Computed values

| Formula | Theory | Remark | Thermochemical reaction threshold ΔE(0 K) [eV] |
|---|---|---|---|
| dissociative attachment process e + MoF5(SH) → F + MoF4(SH)⁻ in the gas phase | ωB97M-V//ωB97X-D3(BJ) | not checked against measurements | -0.19 |
| the gas-phase dissociative ionization e⁻ + AsCl2(OtBu) → AsCl(OtBu) + Cl⁺ + 2 e⁻ | B2GP-PLYP-D3(BJ)//ωB97X-D3(BJ) | not checked against measurements | 16.16 |
| gas-phase dissociative ionization e⁻ + SiH2(OMe) → SiH(OMe) + H⁺ + 2 e⁻ | ωB97M-V//ωB97X-D3(BJ) | not checked against measurements | 15.62 |
| PbCl + Cl⁻ channel of DEA to gaseous PbCl2 | B2GP-PLYP-D3(BJ)//ωB97X-D3(BJ) | not checked against measurements | -0.13 |